Simulation summary

crystal	symmetry	method	result
IrNa₃Cl₇	Cm	r2SCAN+rVV10	hole mass (at 21° from [10−1]) 2.7 m_e; hole mass (at 5° from [101]) 4.0 m_e; hole mass (along b) 4.9 m_e
Rb₃BAsP	Cc	r2SCAN+rVV10	hole mass (at 14° from the normal to the bc plane) 1.9 m_e; hole mass (at 14° from c) 2.5 m_e; hole mass (along b) 3.5 m_e
Pb2O3	Pmn21	r²SCAN	hole mass (along c) 0.90 m_e; hole mass (along a) 1.1 m_e; hole mass (along b) 3.6 m_e
C₁₁H₁₁BrO₂S	P-1	r2SCAN+rVV10	hole mass (at 20° from a) 1.9 m_e; hole mass (at 13° from [101]) 3.1 m_e; hole mass (at 12° from the normal to the ac plane) 10 m_e
VHgCsCl₆	C2	r2SCAN+U+rVV10	hole mass (along a) 11 m_e; hole mass (along b) 34 m_e
Li2Ni(PO4)F	Pnma	r2SCAN+U	hole mass (along b) 2.5 m_e; hole mass (along c) 4.8 m_e; hole mass (along a) 6.1 m_e
BaSbO₃	C2/m	r²SCAN	hole mass (along c) 0.52 m_e; hole mass (along b) 0.53 m_e; hole mass (normal to the bc plane) 1.3 m_e
Bi₂Ag₃KRb₂	R-3m	r2SCAN+rVV10	hole mass (in the ab plane) 1.1 m_e; hole mass (along c) 0.62 m_e
K2CaZn2O4	C2/m	r²SCAN	hole mass (along c) 1.9 m_e; hole mass (along b) 2.2 m_e; hole mass (normal to the bc plane) 32 m_e
Cm5Ru2O12	C2/m	r²SCAN	hole mass (along b) 1.4 m_e; hole mass (along a) 17 m_e
InCsSb	C2/m	r2SCAN+rVV10	hole mass (at 3° from the normal to the bc plane) 0.17 m_e; hole mass (at 3° from c) 0.91 m_e; hole mass (along b) 1.4 m_e
FrYS4	P4/nbm	r2SCAN+rVV10	hole mass (in the ab plane) 0.34 m_e